Computed values

AlAs grown pseudomorphically on GaAs(001), mean line of the regular As atoms inside the GaAs in a stack / PBEsol ΔSCF on HSE06 geometries (remark: one small model of the interface) / As 3d ΔBE, solid (vs. GaAs VBM) minus AsH₃ gas (vs. vacuum level): -7.93 eV